At the PBE0-D3(BJ)//ωB97X-D3(BJ) level, the gas-phase dissociative electron attachment e⁻ + PhSH → Ph + SH⁻ (parent molecule: benzenethiol) (remark: not checked against measurements) shows a thermochemical onset at 0 K of 1.49 eV.
At the ωB97M-V/SMD//B3LYP-D4 with no outer waters and a literature proton hydration energy level, the aqueous half-reaction [MoF5(OH)]⁻ + e⁻ ⇌ [MoF5(OH)]²⁻ (remark: this method missed its lab check; the method's mean absolute error on like measurements is 0.49 V) shows an E° vs SHE of 0.37 V.